Calculated properties

HSE06 run on low quartz (SiO2), F_i–N_O center, charge +1, spin 1/2, about C1 symmetry, nucleus: O with 2 Si at 1.58 to 1.64 Å, 2.63 Å from the atom with the most spin finished: ¹⁷O HFC principal value A_ii (lowest in magnitude) = -0.91 MHz, intermediate-magnitude principal value of the ¹⁷O hyperfine tensor = -1.05 MHz, oxygen-17 hyperfine interaction tensor eigenvalue farthest from zero = -12.6 MHz, core spin-polarisation contribution to A_iso(¹⁷O) = 2.92 MHz